ωB97M-V/SMD//B3LYP-D4 with no outer waters run on aqueous [Ti(C4H3O6)(OH)2(H2O)]⁻, distorted octahedral, singlet, ligand bound by 1 alcohol O and 2 carboxyl O, protonated at alcohol O; ligand, in any protonation state: L-tartrate finished: IAO partial charge of Ti = 1.48 e, intrinsic atomic orbital charge on the L-tartrate ligand = -1.91 e, mean IAO partial charge on the OH ligands = -0.38 e, q_IAO(H2O ligand) = 0.19 e, partial charge on the most positive H atom from intrinsic atomic orbital analysis = 0.443 e
ωB97M-V/SMD//B3LYP-D4 with no outer waters run on [TiO(H2O)5]²⁺ in aqueous solution, octahedral, S = 0 finished: IAO partial charge of Ti = 1.46 e, IAO group charge averaged over the water ligands = 0.22 e, net charge on the oxo O atom from IAO population analysis = -0.54 e, partial charge on the most positive H atom from intrinsic atomic orbital analysis = 0.457 e
ωB97M-V/SMD//B3LYP-D4 with no outer waters run on water-solvated [TiO(CH4N2O)(OH)2(H2O)2] complex, distorted octahedral, singlet, ligand bound by 1 carbonyl O; ligand, in any protonation state: urea finished: IAO partial charge of Ti = 1.37 e, intrinsic atomic orbital charge on the urea ligand = 0.18 e, net charge on the oxo O atom from IAO population analysis = -0.76 e, mean IAO partial charge on the OH ligands = -0.51 e, IAO group charge averaged over the water ligands = 0.11 e, partial charge on the most positive H atom from intrinsic atomic orbital analysis = 0.430 e
ωB97M-V/SMD//B3LYP-D4 with no outer waters run on TiO(OH)4²⁻ (aq), distorted tetragonal pyramidal, singlet finished: IAO partial charge of Ti = 1.40 e, mean IAO partial charge on the OH ligands = -0.62 e, net charge on the oxo O atom from IAO population analysis = -0.92 e, partial charge on the most positive H atom from intrinsic atomic orbital analysis = 0.368 e
ωB97M-V/SMD//B3LYP-D4 with no outer waters run on [Ti(C2O4)(OH)(H2O)3]⁺(aq), distorted octahedral, singlet, ligand bound by 2 carboxyl O; ligand, in any protonation state: oxalate finished: IAO partial charge of Ti = 1.56 e, intrinsic atomic orbital charge on the oxalate ligand = -1.10 e, net charge of the coordinated OH group in the intrinsic atomic orbital basis = -0.17 e, IAO group charge averaged over the water ligands = 0.24 e, partial charge on the most positive H atom from intrinsic atomic orbital analysis = 0.460 e
ωB97M-V/SMD//B3LYP-D4 with no outer waters run on aqueous [TiF6]³⁻, octahedral, doublet finished: IAO partial charge of Ti = 1.45 e, mean IAO partial charge on the F ligands = -0.74 e, Ti atomic spin density = 0.93